First-principles data

DFT-PBE gives β-LiAl (Fd-3m, cubic) ([111] axis strained uniaxially by -1.5%) a density of states within about 0.2 eV of the Fermi level of 0.173 states/eV per atom and a mean Fermi velocity of 5.498 10⁵ m/s. DFT (r2SCAN) gives Nb2ZrTiN4 (P4mm) a density of states within about 0.2 eV of the Fermi level of 0.418 states/eV per atom. PBE+D4 gives fluorite-type AuGa2 ([001] axis strained uniaxially by -1.5%) a density of states within about 0.2 eV of the Fermi level of 0.310 states/eV per atom, a mean Fermi velocity of 11.07 10⁵ m/s, an energy relative to the unstrained cell of 0.684 meV/atom and a uniaxial stress, positive in tension of -0.773 GPa. DFT-PBE predicts that LaMg2 (Fd-3m, cubic) has a density of states within about 0.2 eV of the Fermi level of 0.957 states/eV per atom. DFT-PBEsol gives Cs2NaVCl6 (Fm-3m, cubic) a density of states within about 0.2 eV of the Fermi level of 0.746 states/eV per atom, a spin polarisation near the Fermi level of 100 % and a largest spin moment on one atom of 1.836 μB. DFT (LDA) predicts that Ir3Ag (P4/mmm, tetragonal) has a density of states within about 0.2 eV of the Fermi level of 0.720 states/eV per atom and a mean Fermi velocity of 5.343 10⁵ m/s. DFT-PBEsol predicts that Ti2CuAl (P3m1, trigonal) has a density of states within about 0.2 eV of the Fermi level of 0.563 states/eV per atom, a mean Fermi velocity of 2.723 10⁵ m/s, a shear modulus (Hill average) of 52.97 GPa, a Young's modulus (Hill average) of 138.3 GPa, an elastic constant C11 of 169.4 GPa and an elastic constant C12 of 92.73 GPa. DFT-PBE gives rock-salt HfN (Fm-3m, cubic) ((110)-plane biaxial strain: -3.6%) a density of states within about 0.2 eV of the Fermi level of 0.277 states/eV per atom, a mean Fermi velocity of 11.27 10⁵ m/s, an energy relative to the unstrained cell of 52.58 meV/atom and a mean in-plane stress, positive in tension of -21.62 GPa. DFT-PBE predicts that rock-salt ScS ((111) biaxial strain, ε∥ = +3%, ε⊥ = 0) has a density of states within about 0.2 eV of the Fermi level of 0.541 states/eV per atom, a mean Fermi velocity of 7.074 10⁵ m/s, a Drude plasma energy (mean over directions) of 6.406 eV, a Drude plasma energy (in the basal plane) of 6.391 eV, a Drude plasma energy (along c) of 6.434 eV and a resistivity times mean free path, ρλ (mean over directions) of 9.017 10⁻¹⁶ Ω m². DFT (r2SCAN) predicts that A15 Nb3Au has a density of states within about 0.2 eV of the Fermi level of 1.403 states/eV per atom. RPBE gives RuCu2Al (P-3m1, trigonal) (using the AgCu2Al cell parameters) a density of states within about 0.2 eV of the Fermi level of 0.987 states/eV per atom. DFT-PBEsol gives hexagonal WC (P-6m2) (+1.2% uniaxial strain along [0001]) a density of states within about 0.2 eV of the Fermi level of 0.140 states/eV per atom, a Drude plasma energy (mean over directions) of 3.179 eV, a Drude plasma energy (in the basal plane) of 3.065 eV, a Drude plasma energy (along c) of 3.395 eV, a resistivity times mean free path, ρλ (mean over directions) of 27.29 10⁻¹⁶ Ω m² and a resistivity times mean free path, ρλ (in the basal plane) of 28.03 10⁻¹⁶ Ω m². PBEsol+SOC predicts that hexagonal TaB2 (applied [1-100]–[0001] shear of +3.6%) has a density of states within about 0.2 eV of the Fermi level of 0.317 states/eV per atom and a mean Fermi velocity of 8.692 10⁵ m/s. DFT-PBEsol predicts that B2 CaPd has a density of states within about 0.2 eV of the Fermi level of 0.386 states/eV per atom, a mean Fermi velocity of 6.427 10⁵ m/s, a shear modulus (Hill average) of 20.95 GPa, a Young's modulus (Hill average) of 56.58 GPa, an elastic constant C11 of 79.10 GPa and an elastic constant C12 of 54.82 GPa. optB88-vdW predicts that B2 RhAl (using the RhGa cell parameters) has a density of states within about 0.2 eV of the Fermi level of 0.358 states/eV per atom and a mean Fermi velocity of 4.666 10⁵ m/s. DFT (r2SCAN) predicts that LaNi (Cmcm, orthorhombic) has a density of states within about 0.2 eV of the Fermi level of 0.819 states/eV per atom, a mean Fermi velocity of 4.033 10⁵ m/s, a Drude plasma energy (mean over directions) of 4.560 eV and a resistivity times mean free path, ρλ (mean over directions) of 11.66 10⁻¹⁶ Ω m².